Calculated properties

* Ca2SbI (space group R-3m): revTPSS hole conductivity effective mass (directional harmonic mean) 0.491 m_0
* GaY2Lu3N6 (space group P-6m2, #187): SCAN hole conductivity effective mass (directional harmonic mean) 0.324 m_0
* Ga4Ba2TeSe7 (space group Pm, #6): r²SCAN hole conductivity effective mass (directional harmonic mean) 0.757 m_0, highest Γ-point phonon frequency of the simulation cell 285.1 cm⁻¹, energy relative to the composition-weighted average of BaGa2Te4 and BaGa2Se4 in their Cccm forms 7.680 meV atom⁻¹
* GaNbF6 (space group Fm-3m): vdW-DF hole conductivity effective mass (directional harmonic mean) 0.955 m_0
* Ba3SrAsBiO (space group Imm2): PBEsol hole conductivity effective mass (directional harmonic mean) 0.188 m_0, modulus of rigidity (Hill average) 20.95 GPa, Young's modulus (Voigt–Reuss–Hill average) 53.14 GPa, highest Γ-point phonon frequency of the simulation cell 275.3 cm⁻¹, energy relative to the composition-weighted average of Sr4AsBiO and Ba4AsBiO in their I4mm forms -10.82 meV atom⁻¹, Poisson's ratio (Hill) 0.268
* ZnSnSe2 (space group P63mc, #186): vdW-DF2 hole conductivity effective mass (directional harmonic mean) 0.530 m_0
* CuYTe2 (space group R3m): WC (remark: doubtful: the gap is so narrow that the bands may be inverted) hole conductivity effective mass (directional harmonic mean) 0.309 m_0
* ZnBeGe2As4 (space group I-4, #82): PBEsol hole conductivity effective mass (directional harmonic mean) 0.124 m_0, modulus of rigidity (Hill average) 46.15 GPa, Young's modulus (Voigt–Reuss–Hill average) 114.0 GPa, elastic constant C11 114.3 GPa, elastic constant C12 50.63 GPa
* Y2MgGeO6 (space group R-3, #148): BLYP (remark: doubtful) hole conductivity effective mass (directional harmonic mean) 1.950 m_0
* Ba3MgO4 (space group Cmmm): LDA (VWN) hole conductivity effective mass (directional harmonic mean) 0.835 m_0
* InBN2 (space group P-4m2, #115): r²SCAN hole conductivity effective mass (directional harmonic mean) 0.345 m_0
* ZrNaKCl6 (space group I-4, #82): LDA hole conductivity effective mass (directional harmonic mean) 1.234 m_0, highest Γ-point phonon frequency of the simulation cell 341.3 cm⁻¹
* Mg4GeSe5 (space group I4/m, #87): TASK hole conductivity effective mass (directional harmonic mean) 0.208 m_0
* Ti2PbSrO6 (space group Pmm2, #25): LDA (remark: doubtful) hole conductivity effective mass (directional harmonic mean) 1.427 m_0
* MgThBr6 (space group P-31m): HSE06+D3(BJ) hole conductivity effective mass (directional harmonic mean) 1.500 m_0, modulus of rigidity (Hill average) 6.38 GPa, Young's modulus (Voigt–Reuss–Hill average) 16.62 GPa, elastic constant C11 22.98 GPa, elastic constant C12 5.65 GPa, elastic constant C13 3.24 GPa
* WMoInKO8 (space group P3m1, #156): PBEsol (remark: doubtful) hole conductivity effective mass (directional harmonic mean) 2.836 m_0
* Ga2CaSb2O7 (space group R32, #155): PBEsol (remark: doubtful) hole conductivity effective mass (directional harmonic mean) 2.536 m_0
* Ga3In2P3As2 (space group R3m, #160): r²SCAN hole conductivity effective mass (directional harmonic mean) 0.179 m_0
* ZnCdRbCsF6 (space group F-43m, #216): GAM (remark: doubtful) hole conductivity effective mass (directional harmonic mean) 1.246 m_0
* ZnCd2MgTe4 (space group Pmm2, #25): r²SCAN hole conductivity effective mass (directional harmonic mean) 0.287 m_0
* Tl2PdCl6 (space group Fm-3m, #225): LDA (remark: doubtful) hole conductivity effective mass (directional harmonic mean) 2.009 m_0
* GaIn2Sc3N6 (space group P3m1, #156): PBEsol hole conductivity effective mass (directional harmonic mean) 0.688 m_0, modulus of rigidity (Hill average) 49.02 GPa, Young's modulus (Voigt–Reuss–Hill average) 132.1 GPa, elastic constant C11 231.4 GPa, elastic constant C12 124.4 GPa
* Sr4P2ClBr (space group P2/m, #10): WC hole conductivity effective mass (directional harmonic mean) 0.806 m_0
* BaHfN2 (space group I-42d): r2SCAN+D3(BJ) hole conductivity effective mass (directional harmonic mean) 0.814 m_0